At the transition-state theory on r2SCAN+rVV10 level, the reaction [C4H9S]* + Zr(NMe2)4 → NMe2* + [C4H9S]Zr(NMe2)3 (Zr(NMe2)4 = tetrakis(dimethylamido)zirconium) at a full inhibitor layer of butanethiol (bound by BuSH → C4H9S* + ½ H2; 5.6 per nm²), less one molecule per cell, on bare TiN(100) surface (lateral cell area 1.78 nm², under 10 Pa of gas) (remark: not checked against measurements; a higher saddle may lie on the way; from a constrained structure, not a true saddle; the reference layer relaxed to a lower form; with estimated vibrations) shows a log10 of the reaction probability per impingement at T = 250 °C of -35.3. At the ωB97X-D3(BJ) level, gaseous In(iPr)2 (name: diisopropylindium) shows a Hirshfeld charge of the indium atom of 0.32 e, a Hirshfeld charge on each isopropyl ligand of -0.16 e, an unpaired spin population on indium from Hirshfeld analysis of 0.66 and a Hirshfeld spin population on each isopropyl ligand of 0.17. At the r2SCAN-D4//ωB97X-D3(BJ) level, dissociative electron capture by gaseous GaH2 to give GaH + H⁻ (remark: not checked against measurements) shows a 0 K thermochemical threshold energy of 1.17 eV. At the r2SCAN meta-GGA level, an O atom (bonded to 3 In; 2.86 Å from the defect) at interstitial H (charge +1; as a hydroxyl; nearest metals Ga at 2.4 Å, In at 2.7 Å, In at 2.8 Å, Ga at 2.9 Å and Zn at 3.0 Å) in In-Ga-Zn oxide (amorphous, 2:1:1 metal atomic ratio) (remark: such values missed their lab check; a learned potential made the glass) shows a C_Q(¹⁷O) of 4.82 MHz and an electric-field-gradient (EFG) asymmetry η of 0.10. At the r2SCAN with semicore states level, an O atom (bonded to 1 In, 1 Ga and 1 Zn at 1.84 to 2.07 Å) in amorphous InGaZnO4 (defect-free, quenched sample 2) (remark: such values missed their lab check; a learned potential made the glass) shows a C_Q(¹⁷O) of 4.36 MHz. At the rev-vdW-DF2//r2SCAN+rVV10 level, the reaction (O)2HfCl2* + H2O → (O)2HfCl(OH)* + HCl (co-reactant's ligand exchange; following O-H* + HfCl4 → O-HfCl3* + HCl and then O-H* + O-HfCl3* → (O)2HfCl2* + HCl; the grafted Hf is bonded to two O and one OH of the surface) on amorphous SiO2 with a surface OH concentration of 4.1 per nm² (lateral cell area of 1.45 nm²) (remark: not checked against measurements; one patch of a glass that a learned potential made) shows a precursor-state adsorption energy before reaction (negative = bound) of -1.04 eV, a reaction energy from separated reactants to separated products of 0.31 eV, a reaction energy at the most stable site found, from separated reactants to separated products of 0.23 eV, an E_rxn with the gaseous product still adsorbed, relative to the separated reactants of -0.19 eV and a product desorption energy of 0.50 eV. According to r2SCAN ΔSCF on r2SCAN+rVV10 geometries, a Cl atom (bonded to Si of the surface; one of 2 alike) of reacted Cl2 (split into 2 × Cl (on Si)) on Si(100)-(2×1), with one F on each dimer atom (coverage 0.85 per nm²) (remark: other products may be lower) has an EB(Cl 2p3/2) (adsorbate-free surface E_vac = 0, calibrated to one experimental line) of 205.41 eV. At the r2SCAN+rVV10 level, Al0.67Sc0.33N with 16.7% cation-site La doping in the layered-hexagonal (h-BN-type) phase, layers held planar (film constrained in plane to the (0001) net of the wurtzite phase, equibiaxial strain +2%, alloy modeled by one Al24Sc16La8N48 SQS) shows an effective coordination number around N of 3.4 and a mean bond length at N sites of 1.989 Å.